DFT results

α-quartz silicon(IV) oxide, As_Si-B_Si associate, charge +1, spin 1/2, about C1 symmetry, nucleus: O with 2 Si at 1.61 to 1.63 Å, 2.63 Å from the atom with the most spin by HSE (remark: HSE06, which gave the structure, may spread the hole too far) => local p-channel spin population (PAW-sphere projection) 0.029 electrons
[VO2(O2)(OH)]2- in aqueous media, roughly trigonal bipyramidal, singlet, ligand bound by 2 O; ligand, in any protonation state: peroxide by B3LYP-D4/C-PCM with 12 explicit outer waters => mean length of the bonds between V and ligand O 1.899 Å, average V–O distance to the oxo ligands 1.654 Å, average V–OH bond length 1.892 Å, number of H-bonds donated by the solute to the outer waters 1, number of hydrogen bonds accepted from outer-sphere water molecules 8
AuAl intermetallic (#11), V_Au, lattice parameter β = 92 deg by r²SCAN (remark: this method missed its lab check on diffusion in compounds; a lower path may exist) => migration energy Em (∥ b) 0.87 eV, activation energy Q for diffusion ∥ b, defect formation energy plus migration barrier, stoichiometric compound at 300 °C 1.62 eV
reaction SnF2Br⁺(g) → SnFBr(g) + F⁺(g) by ωB97M-V//ωB97X-D3(BJ) (remark: not checked against measurements) => dissociation energy at 0 K 10.96 eV
Ta at the Σ5 (210)[001] symmetric tilt grain boundary in fcc Rh, 1.24 solute atoms per nm² by RPBE (remark: the same calculation in r2SCAN missed its lab check) => strongest-binding-site segregation energy, relative to the most stable site in bulk Rh (negative if bound) -0.09 eV
interstitial F in amorphous Ga-Zn oxide (Ga:Zn = 1:2), at a site where it rests at charge -1 as a fluoride ion, with F bonded to Zn at 2.04 Å, Zn at 2.11 Å, Zn at 2.15 Å, Fermi level at the conduction band minimum, against ½F2 by HSE06 (relaxed in HSE06) (remark: a learned potential made the glass; not checked against measurements; one site in one model) => E_form, charge state -1 -3.56 eV
mono-Cl-terminated Si(100)-(2×1) (one Cl bonded to each dimer atom), etch step Cl2(g) → Cl (near the surface, with no covalent bond to it) + Cl (on a further Si), with none of the surface's bonds parted (the first reaction of Cl2 near the Si-Ge back bond of (*Ge)SiCl3; once the site has reacted with 2 Cl2; Ge in place of three of the site's Si neighbours), periodic surface cell, 1.18 nm² in area by RPBE//r2SCAN+rVV10 (remark: not checked against measurements; includes the strain of a crowded layer) => initial-state adsorption energy E_ads (negative values indicate binding) 0.11 eV
the reaction WHO2Cl* → WO2Cl* + H* on W(110) by harmonic transition-state theory on RPBE//rev-vdW-DF2 => log10 kf(200 °C) in s⁻¹ 13.0, log10 kf(300 °C) in s⁻¹ 13.1, log10 kf(400 °C) in s⁻¹ 13.1, log10 kb (s⁻¹ per site, unit coverages) at 300 °C 7.5